Relaxed structures from a DFT study of interstitial O near the interface of amorphous HfO2 on amorphous Al2O3

They can include metastable forms and reference structures, such as a clean host or a free molecule. Learned potentials proposed many of the starting structures, and made any amorphous part.

A periodic cell (Al52Hf40O159, charge +2), relaxed in r2SCAN:
251
Lattice="11 0 0 0 11 0 0 0 23.3476" pbc="T T T"
Al 3.303 7.161 0.038
O 0.754 4.514 0.158
Hf 0.052 6.548 0.262
Hf 1.192 9.493 0.327
Hf 4.692 2.286 0.433
O 2.424 0.162 0.534
O 9.67 3.086 0.519
O 3.752 5.454 0.546
O 7.098 7.252 0.642
Hf 8.169 1.844 0.816
Hf 4.507 9.991 0.988
Hf 8.059 8.938 1.088
O 1.735 7.608 1.201
O 10.033 8.211 1.162
O 4.414 7.819 1.351
O 8.577 10.976 1.473
O 7.485 4.98 1.601
O 0.974 1.93 1.664
Hf 5.384 5.816 1.818
O 6.303 9.81 1.817
O 5.064 3.747 1.942
O 4.411 1.129 2.005
O 10.192 5.634 2.029
Hf 0.061 3.752 2.137
O 0.864 9.882 2.34
O 7.068 1.766 2.635
Hf 2.309 0.688 2.728
O 3.428 9.912 2.685
O 1.663 4.407 2.991
Hf 2.916 7.974 3.099
Hf 10.679 8.34 3.135
O 8.442 9.043 3.175
Hf 8.455 5.278 3.346
O 3.952 6.272 3.372
Hf 7.352 10.88 3.361
O 9.534 3.477 3.534
O 6.597 6.472 3.483
Hf 5.254 2.593 3.626
O 1.182 7.171 3.728
O 3.443 1.772 4.108
O 9.447 6.985 4.176
O 7.049 3.966 4.318
O 1.192 0.839 4.402
O 8.928 0.545 4.49
O 4.473 4.189 4.563
Hf 2.581 5.111 4.556
Hf 7.485 7.951 4.733
O 6.332 9.743 4.745
Hf 8.364 2.499 5.009
O 3.216 8.428 5.027
O 10.772 9.138 4.991
O 6.411 1.544 5.136
Hf 5.761 5.552 5.447
Hf 10.717 0.093 5.465
O 1.824 3.487 5.512
O 7.795 6.014 5.639
O 5.758 7.541 5.859
Hf 2.555 1.587 6.012
Hf 4.643 9.242 6.048
O 4.097 0.198 6.139
O 10.093 5.095 6.105
O 1.393 6.045 6.06
Hf 10.593 7.174 6.058
O 10.284 2.068 6.174
O 8.547 8.619 6.246
O 3.859 5.614 6.59
O 4.214 2.728 6.76
O 1.371 10.998 6.799
O 8.134 3.182 6.861
Hf 0.633 4.107 7.005
Hf 5.616 1.246 7.12
O 0.948 8.19 7.34
O 6.315 5.016 7.358
Hf 8.426 5.115 7.428
O 9.867 10.636 7.427
O 7.683 0.836 7.505
Hf 7.9 9.846 7.604
Hf 2.583 6.935 7.666
O 5.856 10.119 7.721
O 1.619 2.412 7.824
O 9.605 6.929 7.823
O 3.736 8.655 7.905
Hf 9.389 1.804 8.055
Hf 4.656 4.19 8.108
Hf 0.626 9.941 8.331
O 10.073 3.804 8.415
O 1.509 5.309 8.421
O 5.931 2.63 8.647
O 4.022 0.926 8.814
O 4.063 5.894 9.212
O 10.962 0.839 9.383
O 8.351 9.226 9.399
Hf 4.308 10.008 9.439
O 8.356 5.484 9.498
O 3.38 3.424 9.618
Hf 2.074 1.675 9.673
O 2.111 10.418 9.663
Hf 9.432 7.304 9.824
O 10.995 8.663 9.907
O 8.81 2.189 9.972
O 2.271 7.291 9.969
O 5.741 8.476 10.156
Hf 2.272 5.092 10.255
O 5.857 0.046 10.478
Hf 5.223 2.05 10.453
O 0.969 3.577 10.503
Hf 9.509 4.049 10.481
Hf 4.288 7.215 10.768
O 10.55 5.951 10.939
O 5.523 3.969 10.963
Hf 7.229 9.651 11.094
O 3.513 1.434 11.247
O 3.538 9.055 11.219
Hf 10.133 0.862 11.297
Hf 1.446 8.952 11.363
O 8.413 7.835 11.488
O 1.157 1.361 11.706
O 8.221 0.311 11.803
O 3.137 5.908 11.979
O 10.145 2.761 12.066
O 8.258 4.42 12.093
O 10.893 10.089 12.117
Al 0.868 3.135 12.238
O 6.418 6.439 12.197
Al 6.583 3.994 12.276
O 6.421 2.205 12.668
Al 10.794 6.218 12.686
O 5.333 7.056 12.69
Al 2.672 1.157 12.772
O 1.086 7.456 12.792
O 0.711 4.762 13.065
Al 7.773 7.399 13.103
O 7.052 9.11 13.056
O 2.074 10.405 13.244
Al 8.1 1.36 13.331
O 2.242 2.876 13.372
O 4.209 0.616 13.631
O 9.206 6.31 13.571
Al 2.636 6.644 13.557
O 9.815 0.776 13.684
Al 0.297 10.671 13.876
O 6.611 4.585 13.955
Al 8.445 4.601 14.035
O 3.458 8.164 14.028
Al 5.568 1.558 14.13
O 8.632 2.838 14.294
Al 3.558 9.986 14.268
O 4.434 5.824 14.432
O 6.977 0.523 14.497
Al 1.563 4.058 14.669
Al 6.865 9.764 14.688
O 6.872 7.272 14.772
O 0.869 1.188 14.902
Al 10.227 2.126 14.928
Al 4.955 7.553 14.912
O 2.066 5.801 15.053
Al 5.407 4.558 15.217
O 5.196 9.449 15.191
O 10.803 9.641 15.225
O 10.85 3.832 15.317
O 5.216 2.757 15.424
O 8.22 9.219 15.684
O 8.471 5.193 15.824
O 3.102 10.804 15.794
O 2.418 3.179 15.994
Al 8.226 7.362 15.987
Al 2.195 1.331 16.056
O 9.994 7.099 16.244
O 9.665 1.232 16.342
Al 10.275 5.2 16.444
Al 9.347 10.432 16.401
Al 0.085 8.469 16.521
O 4.33 7.257 16.584
Al 2.359 6.273 16.806
O 5.877 4.891 16.912
Al 4.303 10.317 17.062
Al 5.54 2.346 17.203
O 1.66 7.924 17.155
O 0.78 5.511 17.323
O 5.37 0.664 17.436
O 7.27 2.85 17.372
Al 7.665 4.664 17.352
O 7.356 7.153 17.52
Al 8.544 1.667 17.597
O 8.038 10.995 17.639
O 10.385 9.704 17.656
O 2.534 1.537 17.757
Al 2.574 3.378 17.785
Al 5.596 7.573 17.782
O 3.233 5.157 17.895
O 9.63 4.41 17.962
O 5.495 9.289 17.967
O 2.933 10.075 18.232
O 4.443 3.143 18.429
Al 4.932 4.953 18.493
Al 2.102 8.653 18.718
Al 6.798 10.301 18.654
O 1.193 3.544 18.933
Al 0.2 5.048 19.019
O 7.641 5.13 19.089
O 9.157 2.077 19.164
O 5.314 6.575 19.175
Al 2.677 0.516 19.286
Al 7.995 7.011 19.296
Al 10.696 10.384 19.267
O 9.711 6.938 19.532
O 7.592 8.901 19.487
O 0.85 0.656 19.555
Al 8.848 3.86 19.623
O 0.687 9.003 19.717
O 1.125 6.28 19.952
O 3.077 7.923 19.952
O 6.695 0.454 20.095
Al 0.987 2.327 20.205
O 2.744 2.008 20.306
O 5.368 4.441 20.291
Al 3.98 3.215 20.421
O 9.445 10.787 20.409
Al 8.266 1.287 20.546
Al 0.002 7.568 20.484
O 10.312 4.248 20.551
O 3.78 10.658 20.553
Al 2.693 6.322 20.794
O 7.864 3.065 20.895
Al 5.723 6.109 21.006
O 7.256 7.011 21.01
O 2.987 4.546 21.13
Al 7.242 8.758 21.203
Al 3.982 8.898 21.159
Al 5.29 0.318 21.271
O 5.075 2.255 21.445
O 5.657 9.393 21.561
Al 6.399 3.503 21.669
O 4.323 6.976 21.736
O 0.471 2.419 21.915
O 0.083 8.102 22.196
Al 9.538 10.638 22.157
O 8.468 1.018 22.323
Al 10.381 3.878 22.359
O 6.392 5.117 22.435
O 1.936 6.356 22.439
O 8.387 9.311 22.444
O 9.447 5.55 22.727
O 3.114 8.967 22.794
Al 2.507 4.568 22.912
O 0.084 10.964 22.893
O 5.179 0.394 23.05
O 2.824 2.802 23.23
Al 1.344 1.55 23.274
O 6.626 2.738 23.318
Al 7.787 5.739 23.345

A periodic cell (Al52Hf40O159, charge +2), relaxed in r2SCAN:
251
Lattice="11 0 0 0 11 0 0 0 23.3476" pbc="T T T"
Al 7.788 5.729 0.005
Al 3.31 7.161 0.032
O 0.755 4.512 0.159
Hf 0.054 6.549 0.252
Hf 1.191 9.492 0.341
Hf 4.69 2.285 0.44
O 9.668 3.082 0.522
O 3.764 5.451 0.537
O 2.42 0.159 0.555
O 7.109 7.245 0.654
Hf 8.169 1.84 0.817
Hf 4.507 9.993 0.996
Hf 8.063 8.936 1.083
O 1.744 7.6 1.184
O 10.05 8.224 1.154
O 4.415 7.827 1.349
O 8.59 10.976 1.484
O 7.481 4.96 1.601
O 0.977 1.928 1.681
Hf 5.369 5.82 1.843
O 6.313 9.82 1.805
O 4.412 1.137 2.017
O 5.064 3.752 1.961
O 10.187 5.639 2.029
Hf 0.059 3.755 2.143
O 0.886 9.845 2.362
O 7.069 1.762 2.637
O 3.446 9.924 2.705
Hf 2.332 0.704 2.75
O 1.653 4.393 3.022
Hf 2.893 7.984 3.081
Hf 10.661 8.315 3.143
O 8.439 9.018 3.172
Hf 8.437 5.256 3.338
O 3.912 6.266 3.334
Hf 7.375 10.877 3.363
O 9.536 3.47 3.541
O 6.597 6.444 3.508
Hf 5.277 2.616 3.647
O 1.173 7.148 3.702
O 3.456 1.827 4.122
O 9.419 6.955 4.194
O 1.234 0.841 4.437
O 7.065 3.96 4.355
O 8.949 0.54 4.498
O 4.487 4.22 4.6
Hf 2.578 5.136 4.564
Hf 7.46 7.918 4.734
O 6.341 9.722 4.726
Hf 8.377 2.495 5.039
O 3.194 8.411 5.014
O 10.773 9.136 4.982
O 6.433 1.541 5.147
Hf 10.742 0.089 5.476
O 1.852 3.507 5.544
Hf 5.738 5.524 5.614
O 7.763 6.023 5.75
O 5.735 7.537 5.862
O 1.369 6.06 6.048
Hf 4.631 9.255 6.002
O 4.129 0.221 6.06
Hf 2.598 1.621 6.052
O 10.072 5.1 6.139
Hf 10.528 7.188 6.094
O 10.281 2.07 6.188
O 8.572 8.592 6.233
O 3.862 5.661 6.651
O 1.405 0.022 6.83
O 4.279 2.78 6.886
O 8.116 3.175 6.899
Hf 0.634 4.135 7.015
Hf 5.63 1.217 7.127
O 0.9 8.205 7.334
O 9.895 10.618 7.423
O 7.71 0.813 7.501
O 6.311 5.013 7.523
Hf 8.422 5.106 7.5
Hf 2.565 6.939 7.638
Hf 7.918 9.824 7.588
O 5.864 10.098 7.662
O 1.608 2.435 7.825
O 3.692 8.683 7.845
O 9.578 6.913 7.877
Hf 9.402 1.796 8.066
Hf 0.663 9.948 8.349
O 10.059 3.814 8.433
Hf 4.75 4.122 8.436
O 1.462 5.362 8.419
O 3.878 0.805 8.671
O 5.919 2.418 8.773
O 4.015 6.011 9.304
O 0.006 0.839 9.362
O 8.408 9.227 9.376
Hf 4.303 9.931 9.383
Hf 2.211 1.682 9.61
O 8.35 5.476 9.597
O 3.165 3.566 9.67
O 2.135 10.354 9.751
Hf 9.433 7.326 9.871
O 2.052 7.361 9.926
O 8.839 2.187 9.996
O 5.825 8.466 10.005
O 10.991 8.699 9.953
Hf 2.123 5.263 10.31
O 5.896 10.981 10.366
O 0.781 3.759 10.542
Hf 9.596 4.037 10.511
O 5.643 4.07 10.523
Hf 5.579 1.942 10.724
Hf 4.611 7.136 10.884
O 10.569 6.036 10.991
Hf 7.265 9.622 11.064
O 3.725 1.548 11.226
O 3.652 8.912 11.181
Hf 10.215 0.855 11.276
Hf 1.535 8.936 11.37
O 8.425 7.892 11.521
O 1.294 1.452 11.593
Al 6.577 4.806 11.736
O 8.307 0.237 11.761
O 3.211 6.027 11.991
O 6.219 6.509 12.015
O 10.166 2.715 12.115
O 8.228 4.429 12.104
O 10.992 10.131 12.103
Al 0.882 3.175 12.226
O 6.511 1.986 12.56
Al 2.763 1.23 12.715
Al 10.779 6.295 12.752
O 1.126 7.481 12.84
Al 7.535 7.353 12.991
O 6.834 9.103 12.995
O 0.68 4.794 13.072
O 2.145 10.463 13.205
Al 8.143 1.317 13.292
O 5.746 4.186 13.266
O 2.253 2.921 13.361
O 4.264 0.658 13.616
O 9.127 6.326 13.558
Al 2.717 6.661 13.622
O 9.842 0.739 13.682
Al 0.351 10.68 13.886
Al 8.516 4.55 13.97
O 3.567 8.22 13.975
Al 5.64 1.593 14.113
O 6.697 4.677 14.239
O 8.63 2.801 14.273
Al 3.607 10.044 14.258
O 7.021 0.509 14.505
O 4.348 5.883 14.505
Al 1.525 4.112 14.668
O 6.775 7.296 14.724
Al 6.841 9.75 14.656
O 0.882 1.214 14.888
Al 10.228 2.112 14.918
Al 4.919 7.562 15.007
O 1.948 5.866 15.07
Al 5.206 4.54 15.24
O 10.839 9.639 15.214
O 10.815 3.84 15.307
O 5.194 9.504 15.293
O 5.205 2.724 15.448
O 8.226 9.188 15.606
O 8.447 5.204 15.806
O 3.12 10.853 15.775
Al 8.21 7.319 15.903
Al 2.212 1.373 16.032
O 2.416 3.236 15.984
O 9.981 7.09 16.219
O 9.664 1.22 16.33
Al 10.247 5.205 16.449
Al 9.32 10.42 16.366
Al 0.063 8.462 16.512
O 4.295 7.316 16.655
Al 2.293 6.273 16.818
O 5.805 4.88 16.916
Al 4.336 10.306 17.03
Al 5.523 2.342 17.223
O 1.629 7.926 17.163
Al 7.601 4.668 17.313
O 7.254 2.852 17.368
O 0.737 5.508 17.353
O 5.362 0.665 17.497
O 7.344 7.151 17.474
Al 8.53 1.661 17.574
O 10.346 9.694 17.638
O 8.012 10.988 17.596
O 2.511 1.565 17.738
Al 2.543 3.4 17.792
Al 5.599 7.591 17.812
O 3.198 5.174 17.904
O 9.604 4.394 17.957
O 5.487 9.296 18.015
O 2.936 10.083 18.198
O 4.412 3.152 18.441
Al 4.897 4.964 18.499
Al 6.79 10.318 18.649
Al 2.107 8.665 18.706
O 1.167 3.548 18.948
Al 0.164 5.056 19.044
O 9.143 2.059 19.146
O 7.63 5.136 19.057
O 5.313 6.576 19.186
Al 10.684 10.384 19.242
Al 2.677 0.522 19.254
Al 8.005 7.018 19.264
O 0.847 0.649 19.532
O 9.724 6.907 19.507
O 7.613 8.904 19.465
Al 8.825 3.843 19.599
O 0.677 9.003 19.693
O 3.067 7.927 19.949
O 1.119 6.271 19.967
O 6.7 0.449 20.102
Al 0.98 2.312 20.205
O 2.737 2.002 20.296
O 5.367 4.442 20.29
Al 3.976 3.209 20.413
O 9.449 10.786 20.405
Al 8.266 1.283 20.542
Al 0.001 7.569 20.471
O 3.773 10.658 20.535
O 10.276 4.24 20.552
Al 2.692 6.322 20.791
O 7.843 3.054 20.873
Al 5.732 6.112 21.004
O 7.264 7.016 20.986
O 2.989 4.543 21.126
Al 7.248 8.763 21.182
Al 3.98 8.899 21.153
Al 5.284 0.317 21.264
O 5.069 2.252 21.441
O 5.659 9.395 21.54
Al 6.392 3.501 21.664
O 4.326 6.979 21.731
O 0.471 2.416 21.917
O 0.078 8.097 22.183
Al 9.544 10.636 22.151
O 8.476 1.02 22.323
Al 10.376 3.875 22.359
O 6.407 5.117 22.422
O 1.941 6.351 22.438
O 8.384 9.314 22.437
O 9.447 5.546 22.731
O 3.116 8.972 22.792
Al 2.51 4.567 22.909
O 0.085 10.962 22.9
O 5.16 0.394 23.045
O 2.822 2.8 23.235
Al 1.341 1.548 23.287
O 6.621 2.735 23.317

A periodic cell (Al52Hf40O159, charge +2), relaxed in r2SCAN:
251
Lattice="11 0 0 0 11 0 0 0 23.3476" pbc="T T T"
Al 7.789 5.73 0.004
Al 3.311 7.161 0.032
O 0.756 4.512 0.159
Hf 0.054 6.55 0.253
Hf 1.191 9.492 0.341
Hf 4.691 2.285 0.44
O 9.669 3.082 0.522
O 3.764 5.451 0.537
O 2.421 0.16 0.555
O 7.11 7.245 0.653
Hf 8.17 1.841 0.817
Hf 4.508 9.994 0.996
Hf 8.064 8.936 1.083
O 1.745 7.601 1.184
O 10.05 8.224 1.154
O 4.416 7.827 1.349
O 8.591 10.976 1.483
O 7.481 4.96 1.6
O 0.978 1.929 1.681
Hf 5.37 5.82 1.844
O 6.314 9.82 1.806
O 4.413 1.137 2.017
O 5.064 3.752 1.961
O 10.187 5.638 2.029
Hf 0.06 3.755 2.143
O 0.885 9.847 2.362
O 7.069 1.762 2.636
O 3.446 9.924 2.705
Hf 2.332 0.704 2.75
O 1.653 4.394 3.023
Hf 2.893 7.983 3.081
Hf 10.661 8.318 3.144
O 8.44 9.019 3.173
Hf 8.438 5.256 3.337
O 3.912 6.266 3.334
Hf 7.376 10.877 3.363
O 9.537 3.47 3.541
O 6.598 6.444 3.508
Hf 5.277 2.616 3.647
O 1.173 7.15 3.702
O 3.457 1.827 4.122
O 9.419 6.955 4.194
O 1.234 0.841 4.437
O 7.066 3.962 4.355
O 8.95 0.541 4.498
O 4.488 4.219 4.6
Hf 2.579 5.136 4.566
Hf 7.461 7.919 4.734
O 6.342 9.723 4.727
Hf 8.378 2.496 5.04
O 3.194 8.412 5.014
O 10.773 9.138 4.983
O 6.433 1.542 5.147
Hf 10.742 0.09 5.477
O 1.853 3.507 5.544
Hf 5.738 5.524 5.613
O 7.763 6.025 5.753
O 5.735 7.538 5.861
O 1.366 6.06 6.047
Hf 4.631 9.255 6.003
O 4.13 0.222 6.059
Hf 2.598 1.621 6.053
O 10.07 5.099 6.139
Hf 10.525 7.188 6.094
O 10.282 2.071 6.189
O 8.573 8.591 6.234
O 3.86 5.664 6.646
O 1.405 0.022 6.831
O 4.279 2.78 6.888
O 8.115 3.175 6.9
Hf 0.633 4.134 7.014
Hf 5.631 1.217 7.128
O 0.898 8.205 7.333
O 9.895 10.619 7.423
O 7.709 0.813 7.5
O 6.309 5.013 7.523
Hf 8.421 5.106 7.502
Hf 2.564 6.939 7.636
Hf 7.918 9.824 7.588
O 5.864 10.098 7.663
O 1.608 2.435 7.825
O 3.692 8.682 7.844
O 9.578 6.912 7.878
Hf 9.401 1.796 8.067
Hf 0.662 9.947 8.349
O 10.059 3.814 8.434
Hf 4.751 4.12 8.438
O 1.462 5.36 8.417
O 3.877 0.804 8.67
O 5.92 2.416 8.775
O 4.015 6.01 9.303
O 0.006 0.839 9.363
O 8.408 9.227 9.376
Hf 4.303 9.93 9.383
Hf 2.211 1.681 9.61
O 8.348 5.476 9.598
O 3.165 3.565 9.67
O 2.135 10.353 9.752
Hf 9.432 7.326 9.871
O 2.052 7.36 9.924
O 8.839 2.187 9.997
O 5.825 8.466 10.005
O 10.99 8.699 9.953
Hf 2.123 5.262 10.308
O 5.896 10.98 10.366
O 0.78 3.76 10.543
Hf 9.596 4.037 10.512
O 5.643 4.069 10.524
Hf 5.58 1.941 10.726
Hf 4.611 7.135 10.883
O 10.568 6.037 10.992
Hf 7.265 9.621 11.065
O 3.725 1.548 11.226
O 3.651 8.911 11.181
Hf 10.215 0.855 11.276
Hf 1.535 8.935 11.369
O 8.425 7.892 11.521
O 1.294 1.452 11.593
Al 6.579 4.807 11.736
O 8.307 0.237 11.762
O 3.21 6.026 11.991
O 6.219 6.509 12.014
O 10.166 2.714 12.115
O 8.229 4.429 12.105
O 10.992 10.131 12.103
Al 0.882 3.175 12.227
O 6.512 1.985 12.562
Al 2.763 1.23 12.715
Al 10.778 6.294 12.752
O 1.126 7.48 12.84
Al 7.535 7.352 12.992
O 6.834 9.103 12.995
O 0.678 4.793 13.074
O 2.145 10.463 13.205
Al 8.143 1.317 13.293
O 5.747 4.187 13.265
O 2.254 2.921 13.361
O 4.265 0.658 13.616
O 9.126 6.326 13.558
Al 2.717 6.661 13.621
O 9.842 0.738 13.683
Al 0.352 10.68 13.886
Al 8.516 4.55 13.97
O 3.566 8.22 13.976
Al 5.641 1.592 14.114
O 6.697 4.677 14.239
O 8.631 2.801 14.274
Al 3.606 10.043 14.258
O 7.021 0.509 14.506
O 4.348 5.882 14.506
Al 1.525 4.112 14.668
O 6.775 7.295 14.724
Al 6.841 9.749 14.657
O 0.883 1.214 14.888
Al 10.229 2.112 14.918
Al 4.918 7.562 15.007
O 1.948 5.866 15.07
Al 5.207 4.54 15.24
O 10.839 9.639 15.214
O 10.815 3.839 15.308
O 5.194 9.503 15.293
O 5.205 2.724 15.449
O 8.226 9.187 15.606
O 8.448 5.203 15.806
O 3.119 10.853 15.776
Al 8.211 7.318 15.903
Al 2.212 1.372 16.033
O 2.417 3.236 15.984
O 9.982 7.089 16.22
O 9.665 1.22 16.33
Al 10.248 5.205 16.449
Al 9.321 10.419 16.365
Al 0.064 8.462 16.513
O 4.294 7.316 16.656
Al 2.294 6.273 16.818
O 5.806 4.88 16.917
Al 4.337 10.306 17.03
Al 5.524 2.342 17.224
O 1.63 7.926 17.164
Al 7.601 4.668 17.313
O 7.254 2.852 17.368
O 0.738 5.508 17.354
O 5.361 0.665 17.496
O 7.344 7.15 17.474
Al 8.53 1.661 17.574
O 10.346 9.694 17.638
O 8.013 10.988 17.596
O 2.511 1.565 17.739
Al 2.543 3.399 17.792
Al 5.6 7.591 17.812
O 3.198 5.174 17.904
O 9.604 4.394 17.957
O 5.488 9.296 18.015
O 2.937 10.082 18.198
O 4.412 3.152 18.441
Al 4.898 4.964 18.5
Al 6.791 10.317 18.65
Al 2.107 8.665 18.706
O 1.168 3.549 18.948
Al 0.164 5.057 19.044
O 9.144 2.059 19.146
O 7.631 5.136 19.057
O 5.313 6.575 19.186
Al 10.685 10.384 19.242
Al 2.677 0.522 19.254
Al 8.006 7.018 19.264
O 0.848 0.649 19.533
O 9.725 6.907 19.508
O 7.614 8.903 19.465
Al 8.825 3.843 19.599
O 0.677 9.003 19.693
O 3.068 7.927 19.949
O 1.12 6.272 19.967
O 6.701 0.449 20.102
Al 0.98 2.312 20.205
O 2.738 2.002 20.296
O 5.368 4.442 20.29
Al 3.977 3.209 20.413
O 9.449 10.786 20.405
Al 8.266 1.283 20.542
Al 0.002 7.57 20.471
O 3.773 10.658 20.535
O 10.276 4.241 20.552
Al 2.693 6.322 20.792
O 7.843 3.054 20.873
Al 5.733 6.112 21.004
O 7.265 7.016 20.986
O 2.99 4.543 21.126
Al 7.249 8.763 21.182
Al 3.981 8.899 21.153
Al 5.285 0.317 21.264
O 5.069 2.252 21.441
O 5.66 9.395 21.539
Al 6.392 3.501 21.664
O 4.327 6.979 21.731
O 0.472 2.416 21.917
O 0.079 8.097 22.183
Al 9.544 10.636 22.152
O 8.477 1.021 22.323
Al 10.377 3.876 22.359
O 6.408 5.117 22.422
O 1.942 6.352 22.438
O 8.385 9.314 22.437
O 9.448 5.547 22.731
O 3.117 8.972 22.792
Al 2.51 4.567 22.91
O 0.085 10.963 22.899
O 5.161 0.394 23.045
O 2.823 2.8 23.235
Al 1.342 1.548 23.287
O 6.622 2.735 23.317
